crystal  system  method  remark  IR intensity per cell from the dynamic dipole normal to the surface [km/mol]
Q³ α-cristobalite SiO$_{2}$(101) surface (4.9 SiOH nm⁻²)  band of the bend of OH bonded to Mg and Si (mixed with the motion of the slab's own bonds; one mode per cell) at the reacting site after the step Mg-O-H* + Hf(NMe2)4 → Mg-O-Hf(NMe2)3* + HNMe2 (earlier: MgCp2 binds at O-H and loses Cp as CpH, then H2O replaces the grafted group's Cp with OH, releasing CpH), 1.6 nm² supercell  r2SCAN+rVV10  not checked against measurements; the product may have lower forms  99
β-phase Si$_{3}$N$_{4}$ (0001) surface with areal densities of 6.0 NH$_{2}$/nm² and 6.0 NH/nm²  band of the antisymmetric Si-N stretch of NH2 bonded to two Si (one mode per cell) at the reacting site before the step N-MoF5* + N2H4 → N-MoF4(NHNH2)* + HF (earlier: MoF6 binds at N-H and loses F as HF; one surface proton had also moved), 1.5 nm² supercell  r2SCAN+rVV10  not checked against measurements; less sure, as it couples to atoms that were held  4.0
OH/H-terminated Si(100)-(2×1) (one of each per dimer, all OH on the same side of the dimer row)  band of the skeletal bend at Mo bonded to four O (mixed with the motion of the slab's own bonds; one mode per cell) at the reacting site after the step O-H* + O-MoO2Cl* → (O)2MoO2* + HCl (earlier: MoO2Cl2 binds at O-H and loses Cl as HCl), 1.2 nm² supercell  rev-vdW-DF2  not checked against measurements; the product may have lower forms; less sure, as it couples to atoms that were held  0.0